Cu in Fm$\bar{3}$m, cleavage through a sheet of Ru on Cu sites in the (100) plane, 3.92 Ru atoms/nm² (1 per 4 primitive surface cells), charge-neutral supercell, cleaved between atomic layers 1.79 Å apart; DFT (r2SCAN) (remark: not checked against measurements); change in rigid work of separation per Ru atom relative to the pure crystal 0.53 eV; critical cleavage stress σ$_{c}$ for rigid separation 26.1 GPa; relative change in cohesive strength (peak traction) vs. the pure crystal 10.9 %